{"compound": "Ru2TaTi", "space_group": "P4/mmm, No. 123", "method": "rSCAN", "remark": "doubtful", "mean density of states in a window of roughly ±0.4 eV centred on EF [states/eV per atom]": 0.655}
{"compound": "Fe2MnCoPd2Ni2", "space_group": "Pmmm", "system": "2 + 2 superlattice", "method": "PBEsol", "mean density of states in a window of roughly ±0.4 eV centred on EF [states/eV per atom]": 1.014, "degree of spin polarisation around EF [%]": -21.98, "maximum atom-resolved spin moment [Bohr magnetons]": 2.965}